Simulation summary

K3NaH2O2Cl2 [Pm] by HSE => m_e* 0.46 m0
Rb4TlBr5 [I4] by GGA-PBEsol => m_e* 0.58 m0
Be2Si2P3Sb [C2] by TASK => m_e* 0.28 m0
LuCaPO [R-3m] by PBEsol+D3(BJ) => m_e* 1.60 m0
Li2MgGeS2Se2 [C2] by MS-PBEl (remark: doubtful) => m_e* 0.58 m0
Ca3BeN2O [P4/mmm] by GGA-PBEsol => m_e* 0.35 m0
SnBiO2Br [I4mm] by r2SCAN+rVV10 => m_e* 0.29 m0
Al3BNP3 [Cm] by r²SCAN => m_e* 0.23 m0
InGaS2Te [Cc] by LDA => m_e* 0.21 m0
In2NbVO8 [P2] by LDA => m_e* 2.13 m0
Cs3RbAu2AsP [Pm] by r2SCAN+D3(BJ) => m_e* 0.42 m0
CsAgAu2Se2 [C2/m] by r²SCAN (remark: doubtful) => m_e* 0.38 m0